Task: estimate the r2SCAN on r2SCAN+rVV10 geometries result for a surface Ru atom (bonded to 9 Ru, and to N of the adsorbate; 1.1 Å below the adsorbate-free surface's top heavy atom; one of 2 alike) beside intact adsorbed Hf(NMe2)4 on Ru(0001) surface with a 1/4 ML p(2×2) oxygen adlayer in hcp hollow sites (coverage 0.99 per nm²).
Answer: net Bader charge of the ruthenium atom in the ground state 0.17 e and Bader charge on core-ionised Ru, counting the hole's positive charge -0.13 e